First-principles data

When the Ne–V pair (neutral atoms, isolated) (lowest electronic state found, positive if the V end is positive) is calculated with scalar-relativistic r2SCAN, the dipole moment function μ(R) at R = 0.9 Å is -1.86 D, the dipole moment function μ(R) at R = 1 Å is -2.26 D, the dipole moment function μ(R) at R = 1.1 Å is -2.27 D, the dipole moment function μ(R) at R = 1.2 Å is -2.08 D, the dipole moment function μ(R) at R = 1.3 Å is -3.12 D and the dipole moment function μ(R) at R = 1.4 Å is -2.79 D.
When the point defect $\mathrm{Gd_{Al}}$ in α-Al$_{2}$O$_{3}$ (with the pure elements as reservoirs) is calculated with hybrid DFT (HSE06) (remark: the guest's 4f shell is frozen; not checked against measurements), the formation energy with the Fermi level at midgap is 1.82 eV, the favoured charge state with the Fermi energy at the middle of the band gap is 0.00 e, the formation energy at the VBM for charge state +2 is 0.97 eV, the formation energy at the VBM for charge state +1 is 1.35 eV and the formation energy at the VBM for charge state 0 is 1.82 eV.
When ZrCuGe (Pnma) (r2SCAN structure, axes b < a < c) is calculated with r2SCAN + spin-orbit coupling, the mean Fermi velocity v$_{F}$ is 3.95 ×10⁵ m/s.
We ran DFT (r2SCAN) on 3C-SiC:Te (F-43m, 0.926% of C sites, [Te] = 4.5×10²⁰ cm⁻³) (periodic array of neutral dopants, at the undoped r2SCAN lattice, no spin-orbit coupling) (remark: not checked against measurements) and found that its conduction band edge shift ΔE$_{c}$ on doping (lowest split level) is -0.311 eV, its spectral weight carried by the lowest level arising from the conduction-band-edge splitting is 31 %, its conduction band edge shift ΔE$_{c}$ on doping (second-lowest split level) is 0.012 eV and its CB-edge spectral weight in the 2nd-lowest split level is 66 %.
When the reaction O-H* + ZrCl4 → O-ZrCl3* + HCl on a-HfO$_{2}$ (6.7 OH/nm²) (1.19 nm² cell, gas at 10 Pa) is calculated with transition-state theory on HSE06-D3(BJ)//r2SCAN+rVV10 (remark: r2SCAN+rVV10 missed its lab check on sticking probabilities; includes a surface proton's move; one patch of a glass that a learned potential made; with estimated vibrations), the base-10 logarithm of the per-site net rate in s⁻¹ at 150 °C, assuming no competing reactions is 1.7, the base-10 logarithm of the per-site net rate in s⁻¹ at 250 °C, assuming no competing reactions is 3.7, the base-10 logarithm of the per-site net rate in s⁻¹ at 350 °C, assuming no competing reactions is 4.1 and the base-10 logarithm of the per-site net rate in s⁻¹ at 450 °C, assuming no competing reactions is 4.1.
We ran RPBE//r2SCAN+rVV10 on the reaction Co* + 2 Cl* + Hacac(g) → Co vacancy + CoCl(acac)(g) + HCl(g) at a top Co atom (originally bonded to 5 Cl) on (10$\bar{1}$4) surface of CoCl$_{2}$ (1.49 nm² cell) (remark: r2SCAN+rVV10 missed its lab check on which materials etch) and found that its overall ΔE per removed atom is 0.73 eV.
When the reaction RuCl4* + SiI3* → RuCl3* + SiClI3* on Ru/Si-terminated CsCl-type RuSi(110) is calculated with rev-vdW-DF2 (remark: this method puts whole depositions too far uphill), the energy of reaction with all species adsorbed separately is 1.24 eV.
We ran optB88-vdW//r2SCAN+rVV10 on the reaction O-H* + Hf(NMe2)4 → O-Hf(NMe2)3* + HNMe2 (Hf(NMe2)4 = tetrakis(dimethylamido)hafnium) at a full inhibitor layer of (dimethylamino)trimethylsilane (bound by SiMe3(NMe2) + H* → SiC3H9* + C2H7N; 2.7 per nm²), less one molecule per cell, on a-MoO$_{3}$ with 4.1 OH/nm² (Mo native oxide model) (1.46 nm² cell) (remark: not checked against measurements; from a constrained structure, not a true saddle; its electronic state is in doubt; one patch of a glass that a learned potential made; the true top may be higher) and found that its transition-state energy referenced to the reactants at infinite separation is -1.01 eV and its activation barrier from the adsorbed state is 0.71 eV.